First-principles data

Within the Boltzmann equation for a metal (on r2SCAN's electron-phonon coupling, with PBEsol's spin-orbit correction), tetragonal Hf-Mo-Tl compound Hf2MoTl (P4/mmm, no. 123) is found to have an electron mean free path λ at 300 K (r2SCAN, with any SOC correction) of 5.9 nm, a resistivity due to electron-phonon scattering at 300 K of 36.57 μΩ·cm, an electrical resistivity of a square nanowire 8 nm wide at 300 K (r2SCAN, with any SOC correction) of 53.2 μΩ·cm, a Drude relaxation time at 300 K (r2SCAN, with any spin-orbit correction) of 9.5 fs, a ρ_max/ρ_min over directions (r2SCAN, SOC-corrected where applicable) of 1.10 and a minimum over directions of the phonon-limited resistivity ρ at 300 K (r2SCAN, with SOC correction if any) of 35.47 μΩ·cm.